Computed values

When ClO3PuTi [C2/m] is calculated with r2SCAN+U, the net moment is 0.8 μB/atom.
We ran r²SCAN on Co3FeV12 [Pmmm] and found that its net moment is 0.0 μB/atom.
We ran r²SCAN on Ni5Pt5Y2 [Pmmm] and found that its net moment is 0.3 μB/atom.
We ran r²SCAN on FeIrB [Fdd2] and found that its net moment is 1.0 μB/atom.
When MnSn4 [I4/mmm] is calculated with r²SCAN, the net moment is 0.7 μB/atom.
When Ba2O6PuYb [C2/m] is calculated with r²SCAN, the net moment is 0.4 μB/atom.
When Cl2NpO2 [Pnma] is calculated with r²SCAN, the net moment is 0.0 μB/atom.
When Fe2TaTi [P4/mmm] is calculated with r²SCAN, the net moment is 0.3 μB/atom.
We ran r2SCAN+U on CrNO5Ta2 [P1] and found that its net moment is 0.0 μB/atom.
When Ag2Ni2O6Pt [C2/m] is calculated with r2SCAN+U, the net moment is 0.2 μB/atom.
When La2NiRh3Si4 [P-4m2] is calculated with r²SCAN, the net moment is 0.0 μB/atom.
When ZnCoP2O7 [C2] is calculated with r2SCAN+U, the net moment is 0.0 μB/atom.